1. Ta6Te (tantalum telluride) (C2/c, No. 15): r2SCAN meta-GGA ⟨dNN⟩ (Te site, 7-fold coordination) 2.812 angstrom